First-principles data

We ran DFT-r2SCAN on LaCu₂GaSi [P4/nmm] (remark: metallic, and in good metals electrons carry most of the heat) and found that its electronic contribution to the thermal conductivity at room temperature (Wiedemann–Franz law) is 42 W/m·K, its Pugh ratio (K/G) is 1.66, its compressional wave velocity is 5.21 km/s, its shear sound velocity is 3.01 km/s, its Debye velocity is 3.34 km/s, its θ_Debye is 383 K and its minimum lattice thermal conductivity is 0.92 W/m·K. We ran DFT-r2SCAN on Mg₂ZrRh₄Ge [P4/mmm] and found that its unscreened free-carrier plasma energy ħω_p is 3.37 eV, its smallest eigenvalue of the unscreened plasma frequency tensor is 3.26 eV, its lowest plasmon energy ħω_pl is 16.20 eV, its solar absorptance αs (opaque) is 47 %, its visible light transmittance of a 10 nm film is 21 % and its energy width ΔE of the hyperbolic window is 0.00 eV. We ran DFT-r2SCAN on La2Pd2Sn [Immm] and found that its avg. Bader charge (La) is 1.42 e, its avg. Bader charge (Pd) is -1.03 e and its avg. Bader charge (Sn) is -0.80 e. When BaAg₆Ge₂ [P4/mmm] is calculated with DFT-r2SCAN, the average interband ε₂ between 800 and 2500 nm is 31. We ran DFT-r2SCAN on MnTa₂Te₄ [C2/m] and found that its Ta quadrupolar coupling constant CQ (absolute value) is 521 MHz and its highest Ta NQR frequency is 110 MHz. We ran r²SCAN+rVV10 on RbCeCl₅ [C2/c] and found that its formation energy from the elements is -2.29 eV atom⁻¹. We ran DFT-HSE06 on CuC₂O₄·3H₂O [Pcca] and found that its calculated electronic band gap is 3.90 eV. When K₄NiP₂S₈ [P-1] is calculated with r²SCAN+rVV10, the average electron effective mass is 4.00 m_0. We ran r²SCAN+U on ZnNiPdO4 [Imma] and found that its mean Zn Bader volume is 11.0 Å³, its mean Ni Bader volume is 8.5 Å³, its mean Pd Bader volume is 10.8 Å³ and its mean O Bader volume is 11.3 Å³. When LiV₅Cl₁₂ [C2/m] is calculated with r²SCAN+U+rVV10, the magnetization M is 0.44 Bohr magnetons per atom. When SrZrAs₂ [P6₃/mmc] is calculated with r²SCAN+rVV10 (remark: metallic, and in good metals electrons carry most of the heat), the Pugh ratio (K/G) is 1.66, the compressional wave velocity is 4.92 km/s, the shear sound velocity is 2.84 km/s, the Debye velocity is 3.15 km/s, the θ_Debye is 323 K and the minimum lattice thermal conductivity is 0.70 W/m·K. We ran DFT-r2SCAN on Mg₂Au [P-62m] and found that its interband part of Im ε(ω) at a photon energy of 0.5 eV is 153, its interband part of Im ε(ω) at a photon energy of 0.75 eV is 76, its interband part of Im ε(ω) at a photon energy of 1 eV is 31, its interband part of Im ε(ω) at a photon energy of 1.25 eV is 23, its interband part of Im ε(ω) at a photon energy of 1.5 eV is 24 and its interband part of Im ε(ω) at a photon energy of 2 eV is 16. When IrPdZn₄ [C2/m] is calculated with DFT-r2SCAN, the g(EF) is 0.30 per eV per atom. When tungsten digermanide [I4/mmm] is calculated with DFT-r2SCAN, the ε′(633 nm) is 34 and the ε2 at 633 nm is 32. When Rb₂MgVF₆ [Fm-3m] is calculated with DFT-HSE06, the largest sphere-integrated V moment magnitude is 2.31 μB. We ran DFT-HSE06 on Fr₂NbBr₄Cl₂ [I4/mmm] and found that its calculated smallest valence-to-conduction band separation at the same k-point is 1.58 eV.